Calculated properties

| Compound | Space group | Case | Functional | Result | lab value |
|---|---|---|---|---|---|
| ZrSnS4 | - | sheet | DFT-PBE | lattice constant a 3.683 Å; lattice constant b 6.483 Å; mean distance to the nearest neighbour 2.574 Å; height between the outermost atoms 2.934 Å; shortest distance from S to its first shell of neighbours 2.569 Å; longest distance from S to its first shell of neighbours 2.652 Å | - |
| Ag₅AsBr₂ | R3̄m | pressurized to 1 GPa | DFT-PBEsol | lattice constant a 4.308 Å; lattice constant c 32.51 Å; density 7.380 g/cm³; mean distance to the nearest neighbour 2.685 Å; shortest distance from Br to its first shell of neighbours 2.872 Å; longest distance from Br to its first shell of neighbours 3.172 Å | - |
| AlBN₂ | Pmma | - | rev-vdW-DF2 | lattice constant a 6.759 Å; lattice constant b 2.755 Å; lattice constant c 5.013 Å; density 2.341 g/cm³; mean distance to the nearest neighbour 1.542 Å; shortest distance from N to its first shell of neighbours 1.436 Å | - |
| 8H-ZnS | P63mc | - | DFT-PBEsol | lattice constant a 3.787 Å; lattice constant c 24.77 Å; density 4.206 g/cm³; mean distance to the nearest neighbour 2.320 Å; shortest distance from S to its first shell of neighbours 2.319 Å; longest distance from S to its first shell of neighbours 2.324 Å | a = 3.82, c = 24.96 Å (8H); ZnS (phase not stated): density 4 g/cm³ (pigment) |